First-principles data

1. (H3O)Cl3·H2O (P2_1/m): r²SCAN+D4 density 1.65 g/cm³, energy above competing phases 16 meV/atom
2. PbCdZr6 (P-6m2): DFT (r2SCAN) density 7.97 g/cm³, cohesive energy 4.90 eV/atom, states at Fermi level 0.56 per eV per atom
3. KB2H7 (Iba2): DFT (r2SCAN) density 1.05 g/cm³, cohesive energy 3.23 eV/atom
4. CrTi2O5 (Cc): r²SCAN+U density 4.48 g/cm³
5. Cd3Cs2Te4 (Ibam): r²SCAN+rVV10 density 5.40 g/cm³, energy above competing phases -34 meV/atom, cohesive energy 2.59 eV/atom; vs measured: Cd3Cs2Te4 (phase not stated): density = 5.54 g/cm³
6. NiMg3O4 (P4/mmm): r²SCAN+U+rVV10 density 4.41 g/cm³, energy above competing phases 5 meV/atom
7. Cr2BC (Cmcm): DFT (r2SCAN) density 6.12 g/cm³, energy above competing phases 14 meV/atom, cohesive energy 5.39 eV/atom, states at Fermi level 0.45 per eV per atom
8. RhMnBa2O6 (Fm-3m): r²SCAN+U density 6.88 g/cm³, energy above competing phases 106 meV/atom, states at Fermi level 0.43 per eV per atom
9. Ni3Ca2Ge2Si2 (Cmcm), spin-paired calculation: DFT (r2SCAN) density 5.10 g/cm³, cohesive energy 4.51 eV/atom, states at Fermi level 0.48 per eV per atom
10. Ni4GdB (P6/mmm): DFT (r2SCAN) density 9.09 g/cm³, energy above competing phases -29 meV/atom, cohesive energy 5.24 eV/atom, states at Fermi level 0.36 per eV per atom
11. SnHg2Se4 (I-4): DFT (r2SCAN) density 6.83 g/cm³, energy above competing phases 1 meV/atom, cohesive energy 2.37 eV/atom; vs measured: density = 7.03 g/cm³ (thiogallate (defect chalcopyrite), directly measured density)
12. FeBeCl5 (C2/c): r²SCAN+U density 2.51 g/cm³, energy above competing phases 69 meV/atom
13. Lu2CuBeO5 (P4/nmm): DFT (PBE) density 7.84 g/cm³, energy above competing phases 232 meV/atom, cohesive energy 5.93 eV/atom
14. Ga2Te5 (I4/m), no spin: DFT (r2SCAN) density 5.62 g/cm³, cohesive energy 2.73 eV/atom; vs measured: Ga2Te5 (tetragonal, I4/m): density = 5.85 g/cm³ (single crystal, directly measured density)
15. PdCoLiF6 (C2/m): DFT (r2SCAN) density 4.61 g/cm³, energy above competing phases 45 meV/atom, cohesive energy 3.87 eV/atom
16. Cs4MoO4(O2) (C2): DFT (r2SCAN) density 4.27 g/cm³, energy above competing phases 46 meV/atom, cohesive energy 4.14 eV/atom
17. AlReZr (Cmcm): DFT (PBE) density 9.75 g/cm³, energy above competing phases -18 meV/atom, cohesive energy 6.29 eV/atom, states at Fermi level 0.73 per eV per atom
18. Ga2Au2Ca (I4/mmm): DFT (r2SCAN) density 9.33 g/cm³, cohesive energy 3.50 eV/atom, states at Fermi level 0.42 per eV per atom
19. ZnAu2Rb2As2 (C2/m): DFT (r2SCAN) density 5.38 g/cm³, energy above competing phases 3 meV/atom
20. MoFeTlF6 (I-4m2): r²SCAN+U density 5.45 g/cm³, energy above competing phases 20 meV/atom
21. ScMn2RbTe4 (Fmm2): r²SCAN+rVV10 density 3.47 g/cm³, energy above competing phases 198 meV/atom, cohesive energy 3.59 eV/atom
22. titanite-type CaGe2O5 (C2/c): DFT (PBE) density 4.64 g/cm³, energy above competing phases 6 meV/atom, cohesive energy 5.17 eV/atom; vs measured: CaGe2O5 (phase not stated): density = 4.86 g/cm³
23. VMgTlO4 (P1): DFT (r2SCAN) density 4.75 g/cm³, energy above competing phases 26 meV/atom, cohesive energy 5.21 eV/atom
24. CdNa2O2 (P4_2/nmc): DFT (r2SCAN) density 4.21 g/cm³, energy above competing phases 106 meV/atom, cohesive energy 3.02 eV/atom
25. FeCdTe2 (Pmc2_1): r²SCAN+rVV10 density 5.65 g/cm³, energy above competing phases 116 meV/atom, cohesive energy 3.01 eV/atom
26. Cs2SeO3 (Pnma): DFT (r2SCAN) density 4.34 g/cm³, energy above competing phases -60 meV/atom, cohesive energy 3.66 eV/atom
27. TaMnSi (Pnma): DFT (r2SCAN) density 10.53 g/cm³, cohesive energy 5.87 eV/atom, states at Fermi level 0.249 per eV per atom
28. MoNbO4 (P2_1): DFT (r2SCAN) density 6.13 g/cm³, energy above competing phases 32 meV/atom, cohesive energy 6.35 eV/atom, states at Fermi level 0.08 per eV per atom
29. ZnBaSb (P-62m): DFT (r2SCAN) density 5.70 g/cm³, energy above competing phases 286 meV/atom, cohesive energy 2.65 eV/atom, states at Fermi level 0.39 per eV per atom
30. Sn2Cs3I9 (R3m): r²SCAN+rVV10 density 4.83 g/cm³, energy above competing phases 15 meV/atom, cohesive energy 2.66 eV/atom, states at Fermi level 0.26 per eV per atom
31. B5C2 (C2): DFT (r2SCAN) density 2.70 g/cm³, energy above competing phases 59 meV/atom, cohesive energy 6.65 eV/atom
32. AlLiS2 (Pna2_1): DFT (PBE) density 2.01 g/cm³, energy above competing phases -119 meV/atom, cohesive energy 4.09 eV/atom